Calculated properties

Compound & Symmetry & Theory & Remark & Mixing enthalpy with respect to P42/nmc ZrO₂ and P42/nmc TiO₂ [meV per atom] \\
\hline
ordered Zr₀.₂₅Ti₀.₇₅O₂ & I4̄2m, no. 121 & DFT (LDA) & doubtful: the cell and its end members may not have kept one structure & -2.116 \\